DFT results

reaction MoH(Cp)* → MoH* + (Cp)* on Mo(110)
functional: harmonic transition-state theory on rev-vdW-DF2
remark: this method missed its lab check on barriers; an adsorbate's ring lies on the surface, and has nearly left its metal
log10(k_f/s⁻¹) at 200 °C: 8.4
log10(k_f/s⁻¹) at 300 °C: 9.2
log10(k_f/s⁻¹) at 400 °C: 9.8

surface reaction TaCl5* → TaCl4* + Cl* on aluminum-terminated Al3Ta(110) precovered with 3.6 CH3CH(CH2)CH3/nm², 1.4 nm² surface supercell
functional: harmonic transition-state theory on RPBE//rev-vdW-DF2
remark: the layer rearranges into a higher form than its reference, and a lower one may exist; may be too fast, as any rise to the separated fragments isn't counted; the reactant is unbound in this method, so this means little
log10(k_f/s⁻¹) at 200 °C: 9.3
log10(k_f/s⁻¹) at 300 °C: 9.9
log10(k_f/s⁻¹) at 400 °C: 10.3

reaction Ni(CH2CHCH2)(Cp)* → Ni(CH2CHCH2)* + (Cp)* on Si-terminated NiSi2(111) precovered with 5.2 CH2CHCH2 per nm², 1.15 nm² surface supercell
functional: harmonic transition-state theory on r²SCAN+rVV10//rev-vdW-DF2
remark: the same calculation in rev-vdW-DF2 missed its lab check on clean surfaces' barriers; the surface itself rearranges; the layer rearranges into a lower form than its reference; counts from the reactant's rearranged layer; the top may be too high, as its layer is in a higher form than the reactant's; the search may have missed a lower arrangement of the layer; a lower path may have been missed; only an estimate, as no saddle converged; may be too fast, as any rise to the separated fragments isn't counted
log10(k_f/s⁻¹) at 200 °C: -34.7
log10(k_f/s⁻¹) at 300 °C: -26.4
log10(k_f/s⁻¹) at 400 °C: -20.6

dissociation of adsorbed AlH2I into AlHI* and H* on Al-terminated NiAl(100)
functional: harmonic transition-state theory on RPBE//rev-vdW-DF2
log10(k_f/s⁻¹) at 200 °C: 10.2
log10(k_f/s⁻¹) at 300 °C: 10.8
log10(k_f/s⁻¹) at 400 °C: 11.2
base-10 logarithm of the per-site reverse rate constant in s⁻¹ at 300 °C and unit coverages: 6.9
reactive sticking coefficient at 300 °C (log10): 0.0

the reaction Si2H6* → 2 SiH3* on Si-terminated NbSi2(10-12) precovered with 3.9 N(CH3)2 per nm², 1.53 nm² cell
functional: harmonic transition-state theory on r²SCAN+rVV10//rev-vdW-DF2
remark: the same calculation in rev-vdW-DF2 missed its lab check on clean surfaces' barriers; the layer rearranges into a higher form than its reference, and a lower one may exist; an adsorbed state may be short-lived; an earlier saddle may be higher
log10(k_f/s⁻¹) at 200 °C: 12.0
log10(k_f/s⁻¹) at 300 °C: 12.0
log10(k_f/s⁻¹) at 400 °C: 11.9

the reaction cyclo[CH(Si)CHCHCHCH]* → (Cp)* + Si* on Si/Ti-terminated Ti5Si3(0001)
functional: harmonic transition-state theory on rev-vdW-DF2
remark: this method missed its lab check on barriers; the program warned about an electronic state
log10(k_f/s⁻¹) at 200 °C: 12.6
log10(k_f/s⁻¹) at 300 °C: 12.7
log10(k_f/s⁻¹) at 400 °C: 12.8
base-10 logarithm of the per-site reverse rate constant in s⁻¹ at 300 °C and unit coverages: 2.7

surface reaction Al(N(CH3)2)Cl2(ads) → AlCl2(ads) + N(CH3)2(ads) on RuAl(110), Al/Ru-terminated
functional: harmonic transition-state theory on optB88-vdW//rev-vdW-DF2
remark: the same calculation in rev-vdW-DF2 missed its lab check on barriers
log10(k_f/s⁻¹) at 200 °C: 5.8
log10(k_f/s⁻¹) at 300 °C: 7.0
log10(k_f/s⁻¹) at 400 °C: 7.9
base-10 logarithm of the per-site reverse rate constant in s⁻¹ at 300 °C and unit coverages: 11.7
reactive sticking coefficient at 300 °C (log10): 0.0

CH3CH(CH3)OH* → CH3C(CH3)OH* + H* on Pt(111)
functional: harmonic transition-state theory on r²SCAN+rVV10//rev-vdW-DF2
remark: the same calculation in rev-vdW-DF2 missed its lab check on barriers; further bonds break past the saddle
log10(k_f/s⁻¹) at 200 °C: 9.3
log10(k_f/s⁻¹) at 300 °C: 10.0
log10(k_f/s⁻¹) at 400 °C: 10.5
base-10 logarithm of the per-site reverse rate constant in s⁻¹ at 300 °C and unit coverages: 5.7
reactive sticking coefficient at 300 °C (log10): 0.0

the reaction Rh(C2H4)2(Cp)* → Rh(C2H4)(Cp)* + C2H4* on Rh(111) precovered with 7.6 CO per nm², 1.57 nm² cell
functional: harmonic transition-state theory on r²SCAN+rVV10//rev-vdW-DF2
remark: the same calculation in rev-vdW-DF2 missed its lab check on clean surfaces' barriers; the slab's lower magnetic state isn't used; may be too fast, as any rise to the separated fragments isn't counted
log10(k_f/s⁻¹) at 200 °C: -11.3
log10(k_f/s⁻¹) at 300 °C: -7.1
log10(k_f/s⁻¹) at 400 °C: -4.1

Cu(CH3N(CH3)CH2C(CH3)O)(ads) → Cu(ads) + CH3N(CH3)CH2C(CH3)O(ads) on η2-CuAl(001) (mixed Al/Cu termination, cell axes ordered b < c < a)
functional: harmonic transition-state theory on RPBE//rev-vdW-DF2
remark: the saddle has no imaginary mode on a rigid slab
log10(k_f/s⁻¹) at 200 °C: 5.8
log10(k_f/s⁻¹) at 300 °C: 7.0
log10(k_f/s⁻¹) at 400 °C: 7.8
base-10 logarithm of the per-site reverse rate constant in s⁻¹ at 300 °C and unit coverages: 7.3

reaction MoHCp2* → MoCp2* + H* on Si-terminated hexagonal MoSi2(10-11)
functional: harmonic transition-state theory on rev-vdW-DF2
remark: this method missed its lab check on barriers; the surface itself rearranges
log10(k_f/s⁻¹) at 200 °C: 10.3
log10(k_f/s⁻¹) at 300 °C: 10.9
log10(k_f/s⁻¹) at 400 °C: 11.2
base-10 logarithm of the per-site reverse rate constant in s⁻¹ at 300 °C and unit coverages: 4.2

the reaction cyclo[C(CH3)N(CH3)SiHN(CH3)]* → SiHN(C(CH3)(NCH3))(CH3)* on Ni(111)
functional: harmonic transition-state theory on RPBE//rev-vdW-DF2
remark: a lower path, on which other bonds change too, may exist
log10(k_f/s⁻¹) at 200 °C: 9.5
log10(k_f/s⁻¹) at 300 °C: 10.1
log10(k_f/s⁻¹) at 400 °C: 10.5
log₁₀ of the backward rate constant k_b (s⁻¹) at 300 °C: 5.4

CH3CH(CH3)OH* → CH3CH(CH3)O* + H* on Ru(0001) at an hfac precoverage of 1.3 nm⁻², 1.59 nm² cell, hfac: hexafluoroacetylacetonate
functional: harmonic transition-state theory on r²SCAN+rVV10//rev-vdW-DF2
remark: the same calculation in rev-vdW-DF2 missed its lab check on clean surfaces' barriers; the barrier may be too high, as the path starts above the reactants' lowest state; may be too fast, as any rise to the separated fragments isn't counted
log10(k_f/s⁻¹) at 200 °C: 4.3
log10(k_f/s⁻¹) at 300 °C: 5.8
log10(k_f/s⁻¹) at 400 °C: 7.0

reaction Ir(EtCp)(chd)* → Ir(cyclo[CH2CHCHCHCHCH])(EtCp)* + H* on Ir(111) precovered with 5.6 CO per nm², 1.61 nm² cell, chd: 1,3-cyclohexadiene
functional: harmonic transition-state theory on optB88-vdW//rev-vdW-DF2
remark: the same calculation in rev-vdW-DF2 missed its lab check on clean surfaces' barriers; may be too fast, as any rise to the separated fragments isn't counted
log10(k_f/s⁻¹) at 200 °C: 6.4
log10(k_f/s⁻¹) at 300 °C: 7.5
log10(k_f/s⁻¹) at 400 °C: 8.2

reaction ZrCp2Cl2* + Si* → ZrCp2Cl* + SiCl* on Si-terminated ZrSi2(021) (axes c < a < b)
functional: harmonic transition-state theory on RPBE//rev-vdW-DF2
remark: the barrier may be far too high, as the path may not begin at the reactant's lowest pose
lg(k_f/s⁻¹) at 200 °C, site-normalised, unit coverages: 7.0
lg(k_f/s⁻¹) at 300 °C, site-normalised, unit coverages: 8.0
lg(k_f/s⁻¹) at 400 °C, site-normalised, unit coverages: 8.6
base-10 logarithm of the per-site reverse rate constant in s⁻¹ at 300 °C and unit coverages: 4.5

reaction HCO* → CH* + O* on Ni-terminated δ-Ni2Si(100) (axes b < a < c) precovered with 15.3 Si per nm², 1.05 nm² surface supercell
functional: harmonic transition-state theory on rev-vdW-DF2
remark: this method missed its lab check on clean surfaces' barriers
log10(k_f/s⁻¹) at 200 °C: 6.9
log10(k_f/s⁻¹) at 300 °C: 8.0
log10(k_f/s⁻¹) at 400 °C: 8.8
base-10 logarithm of the per-site reverse rate constant in s⁻¹ at 300 °C and unit coverages: -8.5

Al(CH3)Cl2* → Al(CH3)Cl* + Cl* on Co(0001)
functional: harmonic transition-state theory on RPBE//rev-vdW-DF2
remark: a bond is so stretched that an adsorbate may be little more than its pieces; further bonds break past the saddle
log10(k_f/s⁻¹) at 200 °C: 12.0
log10(k_f/s⁻¹) at 300 °C: 12.1
log10(k_f/s⁻¹) at 400 °C: 12.1

the reaction MoO2Cl2* → MoOCl2* + O* on Si-terminated Mo3Si(110) precovered with 17.7 Mo per nm², 1.35 nm² cell
functional: harmonic transition-state theory on rev-vdW-DF2
remark: this method missed its lab check on clean surfaces' barriers; an adsorbed state may be short-lived; it may split as it lands; the barrier may be far too high, as the path may not begin at the reactant's lowest pose; may be too fast, as any rise to the separated fragments isn't counted
log10(k_f/s⁻¹) at 200 °C: 7.6
log10(k_f/s⁻¹) at 300 °C: 8.4
log10(k_f/s⁻¹) at 400 °C: 9.0

reaction Cu(hfac)* → Cu* + hfac* on Al/Cu-terminated θ-CuAl2(101), hfac: hexafluoroacetylacetonate
functional: harmonic transition-state theory on optB88-vdW//rev-vdW-DF2
remark: the same calculation in rev-vdW-DF2 missed its lab check on barriers; the saddle has no imaginary mode on a rigid slab; the surface itself rearranges; the barrier may be far too high, as the path may not begin at the reactant's lowest pose
log10(k_f/s⁻¹) at 200 °C: 8.1
log10(k_f/s⁻¹) at 300 °C: 9.0
log10(k_f/s⁻¹) at 400 °C: 9.7

surface step Ta(CH3)3Cl2* + H* → Ta(CH3)3Cl* + HCl* on the Si-terminated TaSi2(10-12) surface carrying 13.8 preadsorbed H per nm², 1.53 nm² surface supercell
functional: harmonic transition-state theory on r²SCAN+rVV10//rev-vdW-DF2
remark: the same calculation in rev-vdW-DF2 missed its lab check on clean surfaces' barriers; the surface itself rearranges; the layer rearranges into a higher form than its reference, and a lower one may exist; may be too fast, as any rise to the separated fragments isn't counted
lg(k_f/s⁻¹) at 200 °C, site-normalised, unit coverages: -9.4
lg(k_f/s⁻¹) at 300 °C, site-normalised, unit coverages: -5.4
lg(k_f/s⁻¹) at 400 °C, site-normalised, unit coverages: -2.6

reaction Hf(Cp)* → Hf(cyclo[CCHCHCHCH])* + H* on Hf/N-terminated HfN(100)
functional: harmonic transition-state theory on r²SCAN+rVV10//rev-vdW-DF2
remark: the same calculation in rev-vdW-DF2 missed its lab check on barriers
log10(k_f/s⁻¹) at 200 °C: 1.8
log10(k_f/s⁻¹) at 300 °C: 3.6
log10(k_f/s⁻¹) at 400 °C: 4.9
base-10 logarithm of the per-site reverse rate constant in s⁻¹ at 300 °C and unit coverages: 0.0

reaction Zr(cyclo[C(CH3)CHCCHCH])(MeCp)* → Zr(MeCp)* + cyclo[C(CH3)CHCCHCH]* on Al-terminated D023-ZrAl3(110)
functional: harmonic transition-state theory on optB88-vdW//rev-vdW-DF2
remark: the same calculation in rev-vdW-DF2 missed its lab check on barriers; an adsorbate's ring lies on the surface, and has nearly left its metal; the saddle has no imaginary mode on a rigid slab; the barrier may be too low, as DFT didn't follow the whole path; DFT didn't follow the whole path
log10(k_f/s⁻¹) at 200 °C: 1.8
log10(k_f/s⁻¹) at 300 °C: 3.8
log10(k_f/s⁻¹) at 400 °C: 5.2

reaction CoCp(CO)2* → Co(cyclo[CCHCHCHCH])(CO)2* + H* on Si-terminated CoSi2(111) precovered with 6.1 I per nm², 1.49 nm² surface supercell
functional: harmonic transition-state theory on RPBE//rev-vdW-DF2
remark: the layer rearranges into a higher form than its reference, and a lower one may exist; the search may have missed a lower arrangement of the layer; may be too fast, as any rise to the separated fragments isn't counted; the reactant is unbound in this method, so this means little
log10(k_f/s⁻¹) at 200 °C: -21.9
log10(k_f/s⁻¹) at 300 °C: -16.0
log10(k_f/s⁻¹) at 400 °C: -11.9

reaction N2* → 2 N* on Si-terminated tetragonal WSi2(112) precovered with 14.5 Si per nm², 1.24 nm² surface supercell
functional: harmonic transition-state theory on rev-vdW-DF2
remark: this method missed its lab check on clean surfaces' barriers; the surface itself rearranges; the layer rearranges into a lower form than its reference; an adsorbed state may be short-lived; the barrier may be far too high, as the path may not begin at the reactant's lowest pose; the search may have missed a lower arrangement of the layer
log10(k_f/s⁻¹) at 200 °C: -1.1
log10(k_f/s⁻¹) at 300 °C: 0.6
log10(k_f/s⁻¹) at 400 °C: 1.8